Within DFT-PBEsol, A15 vanadium-gallium (Pm-3n) is found to have a N(E<sub>F</sub>) of 2.093 states/eV per atom.